DFT results

Within rev-vdW-DF2//r²SCAN+rVV10, the removal of one surface atom as SiCl(g) on Si(100)-(2×1), with one Cl on each dimer atom (1.18 nm² cell) (remark: not checked against measurements; an upper bound) is found to have a removal energy (at the easiest site found, with any ligands taken from the surface) of 5.74 eV.